First-principles data

the gas-phase dissociative electron attachment e⁻ + MoOCl(OtBu) → MoO(OtBu) + Cl⁻ was studied in B2GP-PLYP-D3(BJ)//ωB97X-D3(BJ) (remark: not checked against measurements), where its thermodynamic threshold energy at 0 K equals 0.88 eV. Within HSE06-D3(BJ)//r2SCAN+rVV10 with a ωB97M-V cluster correction, the etch step (*Ge)(*GeH)2GeH + H2O(g) + H2O(g) → (*GeH)2GeH(OH) + *GeH + H2O(g) (H2O breaking the Ge-Ge back bond, with a second H2O as the proton's relay) on Ge(110), with one H on each top Ge atom (1.36 nm² cell) (remark: r2SCAN+rVV10 missed its lab check on barriers) is found to have an intrinsic activation barrier (referenced to the adsorbed reactants) of 2.02 eV, a TS energy relative to isolated reactants of 1.54 eV and an E_a,rev (from adsorbed products) of 1.01 eV. the gas-phase dissociative ionization e⁻ + GaMe(nBu) → GaMe + nBu⁺ (rearranged) + 2 e⁻ was studied in CCSD(T)//ωB97X-D3(BJ) (remark: not checked against measurements), where its thermodynamic threshold energy at 0 K equals 8.36 eV. Within rev-vdW-DF2 on r2SCAN+rVV10 geometries, one Ti atom on free-standing monolayer 1H-WSe2 with two neighbouring empty Se columns (remark: not checked against measurements; assumes that the spin changes freely; leaving the opening costs more) is found to have a through-sheet diffusion barrier from where the atom lands of 1.12 eV. Within RPBE, a periodically ordered alloy containing 1 Y_Al per 6 Al lattice sites in aluminum nitride (P6_3mc) (WZ structure, P31m Al5YN6 cell, charge state q = 0, (10-10)[-12-10] shear loading, other σ_ij = 0) (remark: not checked against measurements; earlier instabilities weren't tested) is found to have an ideal shear strength τ_max (first peak of true stress vs. strain) of 14.1 GPa, a γ_eng at τ_peak of 28 % and a change in ideal shear strength relative to the pure host of -21.7 %. Within r2SCAN+rVV10, wurtzite GaN with 50% Sc on the cation sublattice ((0001) film, +2% epitaxial strain, one Ga24Sc24N48 SQS supercell, single-domain state) (remark: this method missed its lab check) is found to have a clamped-film piezoelectric coefficient d33,f along the film normal of 29.92 pm/V. Within r2SCAN+rVV10, N2O adsorbed on bare Si0.5Ge0.5(100), with buckled dimers (p(2×2)) (coverage 0.82 per nm², intact) (remark: one random arrangement of the alloy; at best metastable, as a reacted form is lower in r2SCAN+rVV10) is found to have a net QTAIM charge of the adsorbate of -0.20 e and a vacuum-level change caused by the adsorbate of -0.41 eV. monoclinic (P21/c) HfO2 with Ni on 3.12% of the cation sites and compensating vacancies on 1.56% of the O sites (stress-free, one quasi-random Hf31NiO63 cell) was studied in r2SCAN+rVV10, where its average dynamical charge of Ni, Born (transverse) equals 2.25 e, its average dynamical charge of Hf, Born (transverse) equals 5.12 e and its average dynamical charge of O, Born (transverse) equals -2.55 e. Within optB88-vdW//rev-vdW-DF2, N2H4* → 2 NH2* on Cp-precovered Ru(0001) (1.9 Cp/nm²) (lateral cell area: 1.59 nm²) (remark: the same calculation in rev-vdW-DF2 missed its lab check on clean surfaces' barriers; any barrier to entering the layer is left out) is found to have an E_TS relative to the gas-phase reactant of -0.96 eV. Within r2SCAN+rVV10, the reaction O-[C3H9Si]* + MoCl5 → O-MoCl4* + [C3H9Si]Cl at a full inhibitor layer of (dimethylamino)trimethylsilane (bound by SiMe3(NMe2) + H* → SiC3H9* + C2H7N; 2.5 per nm²), less one molecule per cell, on disordered RuO2 layer on Ru(0001), with 3.8 OH per nm² (a model of ruthenium's native oxide) (1.57 nm² cell) (remark: not checked against measurements; a surface atom is drawn up, over an unknown barrier; an unconfirmed saddle; one patch of a glass that a learned potential made; other bonds change too) is found to have an E_TS relative to the separated reactants of 0.68 eV and a ΔE‡ (from the adsorbed state) of 2.21 eV. the gas-phase reaction Ir(acac)3 → Ir(acac)2 + acac (acac: acetylacetonato) was studied in a collision-limit estimate on r2SCAN-D4//PBE0-D3(BJ) (remark: not checked against measurements), where its log10 of an upper bound on the high-pressure rate constant in s⁻¹ at 200 °C equals -12.6, its log10 of an upper bound on the high-pressure rate constant in s⁻¹ at 300 °C equals -6.4 and its log10 of an upper bound on the high-pressure rate constant in s⁻¹ at 400 °C equals -2.2. The (103) surface of ZrAl3 (I4/mmm) (outer planes as cut: Al/Zr/Al/Al at depths of 0.0/0.5/0.8/1.2 Å, axes: 4.0 × 4.0 × 17.3 Å) was studied in RPBE//rev-vdW-DF2 (remark: not checked against measurements), where its E_vac − E_F equals 4.08 eV. When ZrAl3 (phase not stated) is measured, the work function is 3.31 eV (1400 K, approximate). H2Se adsorbed on bare NiSi(010), in the setting Pnma, whose b is the shortest axis (coverage 0.89 per nm², intact) was studied in r2SCAN+rVV10 (remark: not checked against measurements; the thin slab distorts; the surface is metastable, as it has a lower form; at best metastable, as a reacted form is lower in r2SCAN+rVV10), where its adsorption energy E_ads (negative = exothermic) equals -0.86 eV. Within HSE06, Cl on S's site beside Cl on S's site across the layer in free-standing monolayer 2H-MoS2 (remark: the spin is unsure; may be a broken-symmetry spin state; such sites, shapes and spins missed their lab check) is found to have a M_tot (spin only, q = -1) of 1 μB. Within r2SCAN+rVV10, Ga-doped antipolar orthorhombic Pbca Hf0.5Zr0.5O2 with 6.25% Ga on the cation sites and 1.56% charge-compensating O vacancies on the O sites (on a (001) polar-phase template at +1% epitaxial strain, in its own energetically favored orientation, one Hf15Zr15Ga2O63 quasirandom configuration) is found to have an average effective coordination number of O of 3.4 and a mean bond distance of O to its bonded neighbours of 2.131 Å. Within r2SCAN+rVV10, anatase-phase TiO2 in which cerium replaces 3 of the titanium atoms in 8 formula units (stress-free P1 structure, one SQS configuration, indexed on the ideal anatase cell with a ≤ b) (remark: not checked against measurements; the anatase cell is probably only metastable; the anatase cell is partly reconstructed; functionals give different forms of the anatase cell; functionals disagree on how polar it is; the relaxation didn't fully converge; includes local shifts around the defects) is found to have a mean polar displacement Δ_Ti along a of 0.075 Å, an average polar displacement of Ti along b of 0.088 Å, an avg. Ti polar shift ∥ c of 0.106 Å and an ionic polarization P_ion (nominal charges) of 24.2 μC cm⁻². Within r²SCAN, N_{i}-C_{i} in diamond cubic silicon (Fd-3m) (charge -1, Cs symmetry, local vibrational mode: the 6th highest of 6, mostly of atoms other than the defect's N and C) is found to have a fraction of the mode's kinetic energy on a Si atom 1.74 Å from the defect's N atom of 0.23, a fraction of the mode's kinetic energy on a Si atom 1.77 Å from the defect's C atom of 0.22, a fraction of the mode's kinetic energy on a Si atom 1.71 Å from the defect's N atom of 0.21 and a fraction of the mode's kinetic energy on a Si atom 1.77 Å from the defect's N atom of 0.17. Within r2SCAN+rVV10, initially clean rutile TiO2(110) with 7.8 adsorbed HCl molecules per nm² (A = 1.15 nm² per surface cell) (remark: a rebuilt layer, which a real surface needn't reach; from a provisional projection; sensitive to the slab's thickness) is found to have a mean ICOHP of the intact Ti–O back bonds before modification, for surface Ti bonded to 1 Cl of the added atoms of -4.24 eV and a post-modification mean ICOHP of surviving back bonds to O at surface Ti bonded to 1 added Cl of -4.21 eV. orthorhombic AuLa2 (Pnma) (r2SCAN-relaxed structure, b < a < c) was studied in LAK + Boltzmann transport with a constant mean free path (remark: the same calculation in r2SCAN missed its lab check; so anisotropic that a polycrystal's value can lie far from the mean), where its 295 K Hall concentration (unsigned, from the mean Hall coefficient) equals 2.61 ×10²² cm⁻³ and its Hall mobility at 295 K normalized to a 1 nm mean free path equals 1.15 cm²/(V s). bond scission in a free AlH3(NH3) molecule to form AlH3 and NH3 was studied in ωB97M-V//ωB97X-D3(BJ) (remark: not checked against measurements), where its 0 K bond dissociation energy equals 1.11 eV. gas-phase fragmentation of the MoO(NH2)2⁻ anion to O⁻ and neutral Mo(NH2)2 was studied in ωB97M-V//ωB97X-D3(BJ) (remark: not checked against measurements), where its ΔE_diss(0 K) equals 5.97 eV. wurtzite Ga0.75Sc0.25N with 4.17% Lu on the cation sublattice (zero stress, one Ga34Sc12Lu2N48 special quasirandom structure (SQS), single-domain) was studied in PBEsol (remark: the same calculation in r2SCAN+rVV10 missed its lab check), where its 33 component of the piezoelectric strain tensor d equals 11.4 pm/V, its 31 component of the piezoelectric strain tensor d equals -4.5 pm/V, its 15 component of the piezoelectric strain tensor d equals -3.7 pm/V and its film piezoelectric modulus d33,f under substrate clamping, along c equals 6.90 pm/V. Within PBEsol, tetragonal P42/nmc ZrO2 with Sr substituting 3.12% of the cation sites and charge-compensating vacancies on 1.56% of the O sites (zero stress, one Zr31SrO63 special quasirandom structure (SQS)) (remark: the same calculation in r2SCAN+rVV10 missed its lab check) is found to have a relative energy with respect to the ferroelectric Pca2_1 phase of 17.6 meV per formula unit. a short-circuited Ta(110)/HfO2(001)/Ta(110) capacitor with a polar Pca2_1 film (8 cation planes thick, bcc Ta strained to fit the film, abrupt single-domain model, polarization counted from cubic fluorite, at the interface that the polarization points toward) was studied in r2SCAN+rVV10 (remark: not checked against measurements), where its 2D density of O(film)···Ta(electrode) close contacts equals 8.9 per nm², its d_min(O_film–Ta_electrode) equals 2.02 Å, its mean interfacial bond length between film O and electrode Ta equals 2.09 Å, its 2D density of Hf(film)···Ta(electrode) close contacts equals 36.9 per nm², its d_min(Hf_film–Ta_electrode) equals 2.92 Å and its mean interfacial bond length between film Hf and electrode Ta equals 3.45 Å.